DFT results

## dangling bond on Si back-bonded to one Ge, one O and one Si near the interface between SiO2 and Si0.5Ge0.5(001) strained to the Si lattice, 0.7 Å into the Si0.5Ge0.5 from interface 2, total charge 0, reaction: Si• + H2 → Si-H + H
HISS results
remark: one path at one site in one model; the same calculation in HSE06 missed its lab check
total-energy change from separated reactants to separated products: 1.14 eV

## N dangling bond bonded to two Si, close to the interface of Si3N4 on polar GaN faces, 5.5 Å into the amorphous Si3N4 from interface 1, the Ga face, (0001), of GaN against Si3N4, total charge 0, reaction: N• + H2 → N-H + H
RPBE results
remark: one path at one site in one model; not checked against measurements
total-energy change from separated reactants to separated products: 0.25 eV

## Si dangling bond back-bonded to three Si atoms near the HfSiO4/Si(001) interface, 0.5 Å into the Si from interface 2, the lower (001) face of Si against HfSiO4, total charge 0, reaction: Si• + HCl → Si-Cl + H
HISS results
remark: one path at one site in one model; not checked against measurements
total-energy change from separated reactants to separated products: 0.64 eV

## Ga dangling bond (back-bonds to two As and one O) near Al2O3 on In0.5Ga0.5As(001) with a cation-terminated surface, 0.5 Å into the In0.5Ga0.5As from interface 2, the lower cation-terminated (001) face of In0.5Ga0.5As against Al2O3, total charge 0, reaction: Ga• + HCl → Ga-Cl + H
r²SCAN results
remark: one path at one site in one model; the dangling bond's spin starts on another atom; not checked against measurements
total-energy change from separated reactants to separated products: 0.54 eV

## a Si dangling bond (backed by three O) near the interface of SiO2 on Si(001) (model 4), 3.3 Å into the amorphous SiO2 from interface 1, total charge 0, reaction: Si• + HF → Si-F + H
LC-ωPBE results
remark: one path at one site in one model; not checked against measurements
total-energy change from separated reactants to separated products: -1.05 eV

## near-interface Ga dangling bond with three N back-bonds at SiO2 on both polar faces of GaN, 0.7 Å into the GaN from interface 1, the Ga face, (0001), of GaN against SiO2, total charge 0, reaction: Ga• + H2 → Ga-H + H
HSE06 results
remark: one path at one site in one model; an end point may not be fully relaxed; not checked against measurements
total-energy change from separated reactants to separated products: 1.24 eV